DFT results

Task: estimate the PET-OMat-S (machine-learned potential) result for HfTaNbN3 (space group P21/m) (-2.4% uniaxial strain along [100]).
Answer: energy difference ΔE with respect to the unstrained lattice 5.526 meV per atom and tension-positive uniaxial stress -6.172 GPa